Compound, Symmetry, Functional, Result
orthorhombic MgHfNi2P2, Pmn21, r2SCAN, V/N 13.6 Å³ per atom
monoclinic (SBr2)(POBr3), P21/m, r²SCAN+D4, E_f -0.48 eV per atom
Na3AgS2, Ibam, r2SCAN, crystal density 2.89 g/cm3; formation energy ΔE_cp relative to the most competing phases -6 meV per atom; cohesive energy per atom 3.03 eV per atom
tetragonal Fe3Co2, I4/mmm, r2SCAN, E_f -0.19 eV per atom